Q: What does HSE06 give for F at the C position paired with vanadium at the Si position in 4H-carborundum [P6₃mc] (4H polytype, charge +2, spin 1, on the hexagonal site of C and the quasi-cubic site of Si, about C1 symmetry, nucleus: Si with 4 C at 1.85 to 1.91 Å, 3.1 Å from the atom with the most spin, mean of 2 alike) (remark: the isotropic part lacks core polarization)?
A: The A_iso(²⁹Si) is -12.9 MHz and the axial component b of the ²⁹Si hyperfine tensor (A∥ = a + 2b) is -0.90 MHz.

Q: What does r2SCAN give for K on Ga's site in beta-Ga2O3 [C2/m] (on the Ga site with 4 O neighbours at a mean 1.84 Å, net spin 4 μB at charge +2 and 3 μB at charge +1, in a metastable form at charge +1) (remark: the same atoms are lower as another defect; the spin is unsure; one charge would lose its carrier to a band; such energies were too low in their lab check)?
A: The vertical emission energy for recombination of a conduction band electron with the defect in charge state +2 is 2.54 eV.

Task: estimate the PBEsol on r²SCAN+rVV10 geometries result for a free-standing (010) film of 6 cation layers cut from non-polar orthorhombic (Pbcn) ZrO2 (indexed on a 5.0 × 5.6 × 5.2 Å cell, with 2 H2O taken up on each face per 26 Å² cell) (remark: not checked against measurements; the Pbcn crystal isn't quite a minimum; it may have no barrier to the lower form; only metastable).
Answer: relative energy (references: bulk monoclinic P21/c and free H₂O, 0 K) 121.0 meV per cation

Task: estimate the r²SCAN+rVV10//rev-vdW-DF2 result for SiH3OC(CH3)(CHC(CH3)(O)) adsorbed on Ni/Si-terminated NiSi(010) (axes b < a < c) (remark: the same calculation in rev-vdW-DF2 missed its lab check; a lower, chelated state may have been missed).
Answer: adsorption energy ΔE_ads (exothermic negative) -3.73 eV and ΔE_form (ref. CH₄(g), H₂O(g), SiH₄(g), H₂(g)) 2.11 eV

Q: What does all-electron r²SCAN ΔSCF on r²SCAN+rVV10 geometries give for a Ru atom (bonded to 4 O) of gaseous ruthenium tetroxide (RuO4) (isolated gas-phase molecule) (remark: its lab check passed, but lacked some of these elements; less sure for a transition metal in a compound)?
A: The core-level Ru 3d5/2 binding-energy shift (relative to Ru bonded to 10 C in gaseous RuCp2) is 9.29 eV.

Q: What does r²SCAN+rVV10 give for layered hexagonal ZnO, held flat, with Ga substituted on 4.17% of cation sites and 2.08% of cation sites left vacant for charge compensation (zero stress, one Zn₄₅Ga₂O₄₈ special quasirandom structure (SQS)) (remark: not checked against measurements)?
A: The total energy difference with respect to the wurtzite phase is 92.2 meV per formula unit.

Q: What does r2SCAN give for a Zn atom (neighbours O at 1.87, 1.91 and 2.06 Å; nearest metal Ga at 2.66 Å; 1.68 Å from the defect) at an O vacancy with one H 3.4 Å away (charge 0; as H on metal; the missing O was bonded to 1 Ga and 3 Zn; the metals nearest to the vacant site are Zn at 1.7 Å, Ga at 1.8 Å, Zn at 2.0 Å, In at 3.2 Å and Ga at 3.5 Å) in a-InGaZnO (In:Ga:Zn = 3:2:1) (remark: a learned potential made the glass; this form is never the stable one in HSE06)?
A: The l = 0 component of the spin population in the atom's PAW augmentation sphere is 0.033 electrons, the p component of the local spin magnetization in the PAW sphere is 0.048 electrons and the atomic d spin population ρ_d within the PAW radius is 0.022 electrons.

Q: What does r²SCAN with HSE06 band edges give for F at the O position (F_{O}) in rhombohedral lanthanum aluminium oxide [R3̄c] (growth conditions chosen to minimise the dopant's formation energy, chemical potentials of -5.47 eV (F) and -5.45 eV (O) referenced to the elements) (remark: not checked against measurements)?
A: The formation energy at the VBM for charge state +1 is -3.49 eV and the defect formation energy at mid-gap is -0.83 eV.

Q: What does ωB97M-V/SMD//B3LYP-D4 give for the breaking of the In-N bond in a cluster model of InN, InF₂(H₂O)-NHIn(OH)₂(H₂O), on reaction with HF in the aqueous phase (3 additional explicit H₂O, etchant at 1 mol L⁻¹, path starting with binding of the new group at the metal center) (remark: this method missed its lab check; includes the metal's uptake of water; the metal may hold too few waters; forms with a further bridge, which can be much lower, were left out)?
A: The reactant complex (RC) electronic energy relative to infinitely separated reactants is -154.1 kJ mol⁻¹, the electronic energy of the first saddle point (In–F bond formation) measured from the separated reactants is -127.8 kJ mol⁻¹, the electronic energy ΔE of the intact-bond intermediate with a new non-aqua ligand on the metal, measured from the isolated reactants is -159.4 kJ mol⁻¹, the electronic energy of the second transition state (In–N bond breaking with 2 hydrogen transfers) with respect to the isolated reactants is -82.9 kJ mol⁻¹ and the ΔE_el(separated reactants → product complex) is -159.2 kJ mol⁻¹.

Q: What does ωB97X-D3(BJ) give for the gas-phase transition state of IrCl₃ + N₂O -> IrOCl₃ + N₂ (O transfer) (reaction path with spin multiplicity 1)?
A: The length of the N-O bond being cleaved is 1.55 Å, the MBO(N–O) for the breaking bond is 0.61, the r_Ir–O (forming bond) is 1.90 Å and the Mayer bond index for the forming Ir-O bond is 0.88.

Task: estimate the DD-PBE0 result for H_i defect in amorphous In-W oxide, cation ratio In:W = 14:1 (realization no. 4 of the 156-atom cell, electron chemical potential at the CBM, atomic reference ½H₂) (remark: a learned potential made the glass; not checked against measurements; includes a lasting rearrangement of the glass).
Answer: minimum formation energy across sites in the -1 charge state (O–H configuration with two electrons trapped nearby) -0.37 eV

Task: estimate the RPBE//rev-vdW-DF2 result for HCOOH* dissociation to COOH* and H* on the Rh(111) surface at a Cp precoverage of 1.9 nm⁻² (A = 1.57 nm²) (remark: not checked against measurements; an adsorbed state may be short-lived).
Answer: reaction energy at infinite separation of the adsorbed species -0.36 eV

Task: estimate the HISS result for an N vacancy with added F near the interface of Si₃N₄ on the polar faces of GaN (6.0 Å inside GaN from interface 2, Si₃N₄/GaN on the (0001̄) N face) (remark: one site in one model; not checked against measurements).
Answer: passivation energy ΔE_pass w.r.t. molecular F₂ at E_F − E_VBM = E_g/2 in GaN (< 0 if exothermic) -4.51 eV and reaction energy for defect + HF → passivated defect + 1/2 H₂ (negative if exothermic), Fermi level at midgap of GaN -1.47 eV

Task: estimate the r2SCAN result for Si DB with Si_2O backbonding near the interface of HfO₂/SiO₂/Si(001) (0.5 Å into the Si from interface 4, the lower (001) face of Si against SiO2, total charge 0, reaction: Si-H + HF → Si-F + H2) (remark: one path at one site in one model; not checked against measurements).
Answer: total-energy change from separated reactants to separated products -1.36 eV

Task: estimate the r²SCAN with half a core hole result for an O atom (neighbours Zn at 1.96 Å (which has 4 O), Zn at 2.09 Å (4 O), Zn at 2.10 Å (4 O), In at 2.21 Å (5 O); 3.03 Å from the defect) at an O vacancy (charge +2; the missing O was bonded to 4 Zn; nearest metals Zn at 2.0 Å, Zn at 2.4 Å, Zn at 2.8 Å, Zn at 2.8 Å and Zn at 3.1 Å) in amorphous ternary oxide containing indium and zinc in a mole ratio of 1 to 2 (remark: such values missed their lab check; a learned potential made the glass; includes a lasting rearrangement of the glass).
Answer: oxygen K-edge absorption threshold shift ΔE relative to the same atom in the absence of the defect 0.28 eV and O K-edge NEXAFS centroid shift referenced to the same atom without the defect -0.15 eV

Task: estimate the RPBE//rev-vdW-DF2 result for the surface reaction Si₃H₈* → SiH₃SiH₂SiH₂* + H* on silicon-terminated NbSi₂(101̄2) precovered with 3.9 N(CH₃)₂/nm² (A = 1.53 nm²) (remark: the surface itself rearranges; the layer rearranges into a higher form than its reference, and a lower one may exist; it binds differently on the clean surface).
Answer: ΔE_TS relative to the clean surface (gas-phase reference for both) 1.59 eV

Task: estimate the r²SCAN on HSE06 geometries result for the Ca-Ga pair (Ca_{Al}–Ga_{Al}) in wurtzite aluminium nitride [P6₃mc] (charge +1, spin 1, about C1 symmetry, nucleus: N with 2 Al at 1.90 to 1.93 Å, 1 Ga at 1.95 Å and 1 Ca at 2.22 Å, with the most spin) (remark: in a test radical the isotropic part was over 25% off the all-electron value).
Answer: ¹⁴N isotropic hyperfine coupling constant 21.8 MHz and ¹⁴N anisotropic hyperfine constant b (A∥ = a + 2b) 16.9 MHz

Task: estimate the PBEsol result for the band of the C-H stretch of CH2 bonded to two Mo and N (the higher in wavenumber of 2 such; one mode per cell) at the reacting site after the step NMe2* → MeN=CH2* + H* (earlier: NMe2 is adsorbed alone) on bare (110)-oriented Mo (simulation cell of 1.1 nm²) (remark: not checked against measurements; the product may have lower forms).
Answer: I_IR per cell (E ⊥ surface) 0.0 km/mol

Task: estimate the r²SCAN+rVV10 on rescaled rev-vdW-DF2 geometries result for Pd in place of one W atom 1.2 Å below the Si-terminated tetragonal WSi2(112) surface (remark: the same calculation in rev-vdW-DF2 missed its lab check on pure metals).
Answer: Pd-for-W substitution energy vs. solid palladium and tungsten 0.56 eV and E_segr from a like site at 5.1 Å depth to this site (negative if exothermic) -0.90 eV

Q: What does HSE06 on r²SCAN geometries give for Al-doped CdTe (F-43m, 4.5×10²⁰ cm⁻³, 3.12% of Cd sites substituted) (ordered neutral dopants, r2SCAN+rVV10 lattice parameters of the pristine host, spin-orbit coupling neglected) (remark: this method missed its lab check)?
A: The computed doping-induced band gap change between the host-like band edges is -0.061 eV.

Task: estimate the HSE06 result for Cu on Zn's site next to N on O's site in wurtzite ZnO [P63mc] (charge +3, spin 1/2, about Cs symmetry, nucleus: O with 1 Cu at 1.81 Å and 3 Zn at 1.96 to 2.02 Å, 2.84 Å from the atom with the most spin, mean of 2 alike) (remark: may be spin-contaminated).
Answer: a_iso(¹⁷O) 6.28 MHz, electron–nuclear dipolar coupling constant T for ¹⁷O (A∥ = A_iso + 2T) 8.39 MHz, ¹⁷O C_Q -1.80 MHz, asymmetry parameter of the electric-field-gradient (EFG) tensor 0.12, net spin within the atom's Voronoi cell -0.047 electrons and local s-channel spin population (PAW-sphere projection) -0.001 electrons

Q: What does rev-vdW-DF2 on r²SCAN+rVV10 geometries give for one Ar atom in amorphous WO3 (at one cell's bottleneck, centred 3.4 Å from the nearest atom of the undisturbed glass, closest contact Ar to O 3.40 Å) (remark: not checked against measurements; a learned potential made the glass; its cells are open ones, with large voids; one of the path's saddles is unconfirmed, so the barrier may be too low; counted from a lower form of the glass)?
A: The activation energy for diffusion, from the most stable site to the top of the easiest path through the glass is 0.11 eV.

Q: What does DD-r²SCAN give for Ba on Hf's site next to Ta on Hf's site in monoclinic HfO2 [P21/c] (net spin 1 μB at charge +2 and 0 μB at charge +1) (remark: the host itself traps this carrier about as well)?
A: The (2+/+) defect level above the top of the valence band is 1.00 eV and the (2+/+) defect level below the bottom of the conduction band is 5.58 eV.

Q: What does TASK give for the Ga vacancy near the interface between Al₂O₃ and Ga-terminated GaAs(001) (6.1 Å deep in GaAs, measured from interface 1 (upper cation-terminated (001) face of GaAs against Al₂O₃), 4 As neighbours) (remark: one site in one model; shallow levels aren't counted; the defect moves or rebonds away from this site)?
A: The charge state with minimum formation energy at the GaAs VBM is 1 e and the thermodynamically stable charge state at E_F = E_CBM in GaAs is -3 e.